Formula & Symmetry & Case & Functional & Remark & Result \\
\hline
TiSi$_2$O$_6$ & C222, orthorhombic & -1% isotropic strain within the (001) plane & PBEsol & - & energy relative to the unstrained cell 0.992 meV/atom; mean in-plane stress, positive in tension -1.004 GPa \\
Au$_3$AgSn$_4$ & R3, rhombohedral & -0.5% isotropic strain within the (0001) plane & PET-OMAD-S (machine-learned potential) & - & energy relative to the unstrained cell 0.276 meV/atom; mean in-plane stress, positive in tension -0.411 GPa \\
polar orthorhombic hafnia & Pca2$_1$, orthorhombic & +1% [100] uniaxial strain & LDA & - & energy relative to the unstrained cell 1.130 meV/atom; uniaxial stress, positive in tension 3.425 GPa \\
Hf$_3$SnS$_8$ & P-3m1, trigonal & +1% isotropic strain within the (0001) plane & SevenNet-l3i5+D3(BJ) (machine-learned potential) & - & energy relative to the unstrained cell 2.158 meV/atom; mean in-plane stress, positive in tension 1.562 GPa \\
MnPtTe$_2$ & Imm2, orthorhombic & +3.6% (001) biaxial strain, out-of-plane dimension fixed & PET-OMat-S (machine-learned potential) & - & energy relative to the unstrained cell 24.67 meV/atom; mean in-plane stress, positive in tension 4.486 GPa \\
CoPtCu & P3m1 & -0.8% biaxial strain in the (0001) plane & MACE-MPA-0 (machine-learned potential) & - & energy relative to the unstrained cell 2.064 meV/atom; mean in-plane stress, positive in tension -3.179 GPa \\
Ba$_4$Zr$_3$SnO$_{12}$ & P4/mmm, tetragonal & +2% isotropic strain within the (001) plane & rigid-ion Morse (force field) & - & energy relative to the unstrained cell 13.21 meV/atom; mean in-plane stress, positive in tension 6.894 GPa \\
Li$_2$TaNbO$_6$ & I4mm, tetragonal & +1.5% isotropic strain within the (001) plane & MS2 & - & energy relative to the unstrained cell 4.848 meV/atom; mean in-plane stress, positive in tension 4.367 GPa \\
BaSrHfZrO$_6$ & Pmmm, orthorhombic & uniaxial [001] strain of +1%, laterally clamped & r²SCAN & - & energy relative to the unstrained cell 1.336 meV/atom; uniaxial stress, positive in tension 2.940 GPa \\
magnesium ferrite (MgFe$_2$O$_4$) & I4$_1$/amd, tetragonal & -2.4% [100] uniaxial strain & PET-OMat-S (machine-learned potential) & doubtful & energy relative to the unstrained cell 3.766 meV/atom; uniaxial stress, positive in tension -4.617 GPa \\
Ge$_2$SiP$_3$ & - & 2D slab, biaxial strain ε$_∥$ = +3% & PBE & - & energy relative to the unstrained cell 16.62 meV/atom; mean in-plane stress, positive in tension 2.659 N/m \\
ScIn$_2$GaO$_6$ & R3, rhombohedral & -1.5% isotropic strain within the (0001) plane & PBE & - & energy relative to the unstrained cell 6.085 meV/atom; mean in-plane stress, positive in tension -5.203 GPa \\
In3PAsSb & Cm & +0.75% biaxial strain in the (001) plane & optB88-vdW & - & energy relative to the unstrained cell 0.818 meV/atom; mean in-plane stress, positive in tension 0.560 GPa \\
HgTe & F-43m & +1.6% uniaxial strain along [110] & Stillinger-Weber (force field) & - & energy relative to the unstrained cell 1.080 meV/atom; uniaxial stress, positive in tension 0.617 GPa \\
Zn$_7$S$_4$Se$_3$ & R3m, rhombohedral & +2.4% isotropic strain within the (0001) plane & PBEsol & - & energy relative to the unstrained cell 9.895 meV/atom; mean in-plane stress, positive in tension 3.253 GPa \\
PbGeTi$_2$O$_6$ & I4mm, tetragonal & -3% isotropic strain within the (001) plane & PET-OMat-S (machine-learned potential) & - & energy relative to the unstrained cell 14.82 meV/atom; mean in-plane stress, positive in tension -5.762 GPa \\
Ag$_2$MnSnS$_4$ & I-42m, tetragonal & +1% isotropic strain within the (001) plane & MACE-MPA-0 (machine-learned potential) & - & energy relative to the unstrained cell 0.543 meV/atom; mean in-plane stress, positive in tension 0.350 GPa \\
FePtNi$_6$ & Pmm2, orthorhombic & +0.5% isotropic strain within the (001) plane & EAM (force field) & - & energy relative to the unstrained cell 0.482 meV/atom; mean in-plane stress, positive in tension 1.354 GPa \\
YSc3O6 & R3 & +1.6% uniaxial strain along [0001] & SevenNet-0+D3(BJ) (machine-learned potential) & - & energy relative to the unstrained cell 1.473 meV/atom; uniaxial stress, positive in tension 2.273 GPa \\
MoSSe & - & 2D slab, biaxial strain ε$_∥$ = +2% & PBE & - & energy relative to the unstrained cell 10.25 meV/atom; mean in-plane stress, positive in tension 2.742 N/m \\
ordered Mg$_{0.125}$Zn$_{0.875}$O & C2/m, monoclinic & +0.5% isotropic strain within the (001) plane & PBEsol & - & energy relative to the unstrained cell 0.339 meV/atom; mean in-plane stress, positive in tension 1.315 GPa \\
Zn$_2$Sn$_3$O$_8$ & P6$_3$mc, hexagonal & -3% (0001) biaxial strain, out-of-plane dimension fixed & PBEsol & - & energy relative to the unstrained cell 31.32 meV/atom; mean in-plane stress, positive in tension -14.15 GPa \\
CsO & Immm & -1% biaxial strain in the (100) plane & PET-MAD-S 1.6 (machine-learned potential) & - & energy relative to the unstrained cell 0.961 meV/atom; mean in-plane stress, positive in tension -0.544 GPa \\
ordered Ga$_{0.75}$Al$_{0.25}$N & Pm, monoclinic & -2% isotropic strain within the (001) plane & PET-OMAD-S (machine-learned potential) & - & energy relative to the unstrained cell 10.58 meV/atom; mean in-plane stress, positive in tension -7.726 GPa \\